First-principles data

Formula & Symmetry & Case & Theory & Result \\
\hline
Sr$_2$CaMg(001) & P4mm & Sr-terminated, with Ca beneath and, on the other side, Sr-terminated, with Mg beneath & r2SCAN & average surface energy 0.38 J/m^2; mean surface stress (f$_{xx}$ + f$_{yy}$)/2 (tension positive) 0.3 N/m \\
Au$_4$SnSb$_3$(111) & Pm$\bar{3}$m & terminated by Sb (out of SnSb$_3$), with 3 Au (out of 4 Au) and SnSb$_3$ beneath and, on the other side, terminated by Au (out of 4 Au), with SnSb$_2$ (out of SnSb$_3$) and 4 Au beneath & r2SCAN & average surface energy 0.75 J/m^2; mean surface stress (f$_{xx}$ + f$_{yy}$)/2 (tension positive) -0.1 N/m \\
ZrCoGa(10$\bar{1}$0) & P$\bar{6}$2m & Ga-terminated, with Co beneath and, on the other side, ZrCoGa-terminated, with Ga beneath & r2SCAN & average surface energy 2.07 J/m^2; mean surface stress (f$_{xx}$ + f$_{yy}$)/2 (tension positive) 1.8 N/m \\
LuCu$_2$O$_4$(111) & C2/c & O-terminated, with LuO beneath and, on the other side, O-terminated, with Cu beneath & r2SCAN & average surface energy 1.40 J/m^2; occupied surface-state energy relative to the VBM 0.16 eV; mean surface stress (f$_{xx}$ + f$_{yy}$)/2 (tension positive) 1.1 N/m \\